DFT results

Task: estimate the DFT-r2SCAN result for ScCo₆Si₆ in P6/mmm, #191.
Answer: interband ε2 (0.5 eV) 62, interband ε2 (0.75 eV) 29, interband ε2 (1 eV) 22, interband ε2 (1.25 eV) 22, interband ε2 (1.5 eV) 28 and interband ε2 (2 eV) 8.6

Task: estimate the DFT-r2SCAN result for Pt₂Cu₅ in C2/c, #15.
Answer: electrons per atom (filled shells, Pt 5d) 9.2, band centre from the Fermi level (filled shells, Pt 5d) -3.21 eV, electrons per atom (filled shells, Cu 3d) 9.8 and band centre from the Fermi level (filled shells, Cu 3d) -2.64 eV